At the r2SCAN level, Ba3In8Al3 (space group C2/m) shows a Ba 5p orbital occupancy per atom of 5.9, a centroid of the occupied Ba 5p PDOS (EF = 0) of -13.82 eV, an In 5s orbital occupancy per atom of 1.2, a centroid of the occupied In 5s PDOS (EF = 0) of -5.38 eV, an In 5p orbital occupancy per atom of 2.2 and a centroid of the occupied In 5p PDOS (EF = 0) of -2.75 eV. According to r2SCAN, orthorhombic La5Ru2Pt2 (space group Cmce) has an interband contribution to ε2 at 0.5 eV of 66, an interband contribution to ε2 at 0.75 eV of 55, an interband contribution to ε2 at 1 eV of 46, an interband contribution to ε2 at 1.25 eV of 40, an interband contribution to ε2 at 1.5 eV of 35 and an interband contribution to ε2 at 2 eV of 27.